1. monoclinic hafnium oxide (P21/c), Ru interstitial, charge -1, spin 1/2, about C1 symmetry, nucleus: Hf with 7 O at 2.04 to 2.24 Å, 4.48 Å from the atom with the most spin: HSE (remark: this charge is never the stable one) net spin on the atom (in its Voronoi cell) 0.013 electrons, net s spin on the atom (in its PAW sphere) 0.001 electrons, net p spin on the atom (in its PAW sphere) 0.001 electrons, net d spin on the atom (in its PAW sphere) 0.012 electrons